| crystal | space group | system | functional | remark | result |
|---|---|---|---|---|---|
| CaZnIn | Pnma | neutral In vacancy, 24-atom cell | r2SCAN+SOC | - | average DOS within approximately ±0.4 eV of the Fermi level 0.424 states/eV per atom |
| ordered In0.75Ga0.25Sb0.5As0.5 | Amm2 | - | WC | - | mean atomic volume 31.5 Å³ per atom |
| (10-10)-oriented CaCu2Al surface | P63/mmc | 7.3 Å film | N12 | - | average DOS within approximately ±0.2 eV of the Fermi level 0.654 states/eV per atom |
| CaIn3 | P63/mmc | neutral Ca-on-In antisite defect, 24-atom cell | LDA | - | average DOS within approximately ±0.4 eV of the Fermi level 0.534 states/eV per atom |
| (100)-oriented KGdTe4 surface | P4/nbm | 10.1 Å film | PBEsol | - | magnetic moment per atom 1.17 Bohr magnetons per atom |
| TiNi2Si6 | P-3m1 | - | optB88-vdW | - | average DOS within approximately ±0.4 eV of the Fermi level 0.395 states/eV per atom |
| ZrV2Ga4 | I4/mmm | - | PBEsol | - | K0 147 GPa |
| (010)-oriented ordered K0.5Na0.5TlO surface | Cm | 3.5 Å film | r2SCAN | - | E_vac − E_CBM 1.29 eV |
| UCuAs2 | P4/nmm | - | LDA | doubtful: it includes the strain energy of another functional's geometry | formation energy from the elements -0.40 eV/atom |
| BeCd3S4 | P-43m | substitutional Se impurity at the S site, 1 in 16 | r2SCAN | - | substitution energy 0.27 eV |
| Cd6SSe2Te3 | Pmm2 | As substituting for Se, 1 in 4 | r2SCAN | - | substitution energy 1.99 eV |
| (010)-oriented ordered ScSe0.8S0.2 surface | Immm | 8.0 Å film | HSE06 | doubtful: it includes the strain energy of another functional's geometry | surface energy per unit area 0.40 J/m^2 |